Simulation summary

Nb2TiSiC4 (space group P3m1), uniaxially strained by +1.6% along [11-20]
functional: r²SCAN
V/N: 13.0 A^3/atom

SrAg2Si2 (space group I4/mmm), on the lattice of SrAg2Zn2
functional: r²SCAN+rVV10
calculated bandgap energy: 0.00 eV